Computed values

| formula | symmetry | theory | bulk modulus K [GPa] |
|---|---|---|---|
| TiCo2Si2 | I4/mmm, No. 139 | HSE06 | 205 |
| Ag2Pd3Ni5 | C2, No. 5 | EAM (force field) | 141 |